substrate-free ZrO$_{2}$ film with a thickness of 8 cation layers, cut parallel to the (110) plane of the polar Pca21 crystal, polar axis c, with 1 H2O taken up on each face per 37 Å² cell by r²SCAN on r²SCAN+rVV10 geometries (remark: not checked against measurements) => formation energy relative to monoclinic P21/c bulk and gas-phase H$_{2}$O at 0 K 269.1 meV per cation, energy of the parent bulk crystal relative to the bulk monoclinic (P21/c) phase 50.0 meV per cation
free-standing HfO$_{2}$ slab (parent phase: monoclinic P21/c, orientation: ($\bar{1}$11), cation layers: 8), with 4 H2O taken up on each face per 44 Å² cell by PBEsol on r²SCAN+rVV10 geometries (remark: not checked against measurements) => formation energy relative to monoclinic P21/c bulk and gas-phase H$_{2}$O at 0 K -89.2 meV per cation
a free-standing (100) film of 6 cation layers cut from polar orthorhombic (Pca21) Hf0.5Zr0.5O2, polar axis c, Hf and Zr in alternate planes, with 4 H2O taken up on each face per 26 Å² cell by PBEsol on r²SCAN+rVV10 geometries (remark: not checked against measurements) => formation energy relative to monoclinic P21/c bulk and gas-phase H$_{2}$O at 0 K -226.7 meV per cation, energy of the parent bulk crystal relative to the bulk monoclinic (P21/c) phase 55.2 meV per cation